Task: estimate the r2SCAN result for Ta2NbAsP2 [Amm2].
Answer: formation energy from the elements -0.9 eV per atom

Task: estimate the LDA result for In4Ga2Sb5P [C2] (remark: doubtful: it includes the strain energy of another functional's geometry).
Answer: formation energy from the elements 0.0 eV per atom

Q: What does BEEF-vdW give for Sc8Rh4Co2NiPd [P2/m] (remark: doubtful: it includes the strain energy of another functional's geometry)?
A: The formation energy from the elements is -0.8 eV per atom.

Q: What does N12 give for Ca4Al3GaO10 [Cm] (remark: doubtful: it includes the strain energy of another functional's geometry)?
A: The formation energy from the elements is -2.9 eV per atom.

Q: What does r2SCAN give for Hf3Zr3GaBi2 [P-62m]?
A: The formation energy from the elements is -0.5 eV per atom.

Q: What does MS0 give for Ba4Si5Ge3 [R3] (remark: doubtful: it includes the strain energy of another functional's geometry)?
A: The formation energy from the elements is -0.4 eV per atom.

Task: estimate the r2SCAN result for SrPbTe2 [P-31m].
Answer: formation energy from the elements -1.2 eV per atom

Task: estimate the r2SCAN result for Ti6CuGa2 [P-62m].
Answer: formation energy from the elements -0.3 eV per atom

Task: estimate the HSE06 result for Au8AgZn6 [R-3] (remark: doubtful: it includes the strain energy of another functional's geometry).
Answer: formation energy from the elements -0.1 eV per atom

Task: estimate the mBEEF result for MgCd3STe3 [P3m1] (remark: doubtful: it includes the strain energy of another functional's geometry).
Answer: formation energy from the elements -0.7 eV per atom

Q: What does PBEsol give for ZrW2O8 [C2/m]?
A: The formation energy from the elements is -2.5 eV per atom.

Q: What does PBEsol give for K2SnF6 [P-3m1]?
A: The formation energy from the elements is -2.7 eV per atom.

Q: What does r2SCAN+D3(BJ) give for MoSeTe [Pnnm]?
A: The formation energy from the elements is -0.5 eV per atom.

Q: What does optB86b-vdW give for Zr5Zn [P4/mmm] (remark: doubtful: it includes the strain energy of another functional's geometry)?
A: The formation energy from the elements is -0.1 eV per atom.

Task: estimate the PBEsol result for ZnBi2O6 [P-31m].
Answer: formation energy from the elements -0.9 eV per atom

Task: estimate the HSE06 result for YAuIn [P-62m] (remark: doubtful: it includes the strain energy of another functional's geometry).
Answer: formation energy from the elements -0.9 eV per atom